When a full inhibitor layer of (dimethylamino)dimethyl(3,3,3-trifluoropropyl)silane (bound by SiMe2(C2H4CF3)(NMe2) → SiC7H15NF3* + ½ H2) on clean TiN(100) (1.7 molecules per nm² in a 1.78 nm² surface cell) is calculated with rev-vdW-DF2//r²SCAN+rVV10 (remark: r2SCAN+rVV10 missed its lab check on layers' densities and losses; this layer may not form), the mean reaction energy per molecule is -0.75 eV. When a full inhibitor layer of benzenethiol (bound by PhSH → C6H5S* + ½ H2) on W (110), bare (2.0 molecules per nm² in a 1.48 nm² surface cell) is calculated with r²SCAN+rVV10 (remark: this method missed its lab check on layers' densities and losses), the mean reaction energy per molecule is -4.80 eV. When a full inhibitor layer of p-toluidine (bound by toluidine + OH* → C7H8N* + H2O) on amorphous HfO2 with 6.7 OH per nm² (1.19 nm² cell, 4.2 molecules per nm²) is calculated with r²SCAN+rVV10 (remark: this method missed its lab check on layers' densities and losses; one patch of a glass that a learned potential made; the full layer is unfavourable at 200 °C and 100 Pa), the mean reaction energy per molecule is 0.29 eV. We ran r²SCAN+rVV10 on a full inhibitor layer of ethanol (bound by EtOH → C2H5O* + ½ H2) on bare cubic-phase TaN(100) with a distortion (7.8 molecules per nm² in a 1.54 nm² surface cell) (remark: this method missed its lab check on layers' densities and losses; its electronic state is in doubt) and found that its mean reaction energy per molecule is -1.93 eV. We ran ωB97M-V//r²SCAN+rVV10 on a full inhibitor layer of trimethoxy(phenyl)silane (bound by SiPh(OMe)3 + H* → SiC8H11O2* + CH4O) on OH-terminated amorphous Al₂O₃ (7.2 OH nm⁻²) (1.8 molecules per nm² in a 1.11 nm² surface cell) (remark: r2SCAN+rVV10 missed its lab check on layers' densities and losses; one patch of a glass that a learned potential made; sensitive to the site; the full layer is bonded otherwise than a lone molecule; the slab has a lower form) and found that its mean reaction energy per molecule is -1.17 eV. When a full inhibitor layer of (dimethylamino)trimethylsilane (bound by SiMe3(NMe2) → SiC5H14N* + ½ H2) on bare tetragonal W2N(001), of the β-Mo2N type (1.46 nm² cell, 2.0 molecules per nm²) is calculated with rev-vdW-DF2//r²SCAN+rVV10 (remark: r2SCAN+rVV10 missed its lab check on layers' densities and losses; its electronic state is in doubt; the slab has a lower form), the mean reaction energy per molecule is -1.45 eV. We ran RPBE//r²SCAN+rVV10 on a full inhibitor layer of diethyl disulfide (bound by Et2S2 → 2 C2H5S*) on Cu (111), bare (2.7 molecules per nm² in a 1.48 nm² surface cell) (remark: r2SCAN+rVV10 missed its lab check on layers' densities and losses) and found that its mean reaction energy per molecule is -0.56 eV. We ran r²SCAN+rVV10 on a full inhibitor layer of butanethiol (bound by BuSH → C4H9S* + ½ H2) on (2×2)-O/Ru(0001) with 1/4 ML of O at hcp sites (5.7 molecules per nm² in a 1.76 nm² surface cell) (remark: this method missed its lab check on layers' densities and losses) and found that its mean reaction energy per molecule is -1.78 eV.